r²SCAN run on oxygen-vacancy–hydrogen complex near the amorphous SiO2/amorphous InGaZnO4 interface (model no. 2), a-SiO2 side of interface 2, d = 5.7 Å (remark: one site in one model; the passivant doesn't stay bonded at the defect; binding against interstitial H probably comes from the glass's unlike sites, not an attraction; its depth differs with its charge; not checked against measurements) finished: E_b (positive if bound) vs. interstitial H 5.0 Å into amorphous SiO2, E_F at mid-gap of amorphous InGaZnO4 = 0.33 eV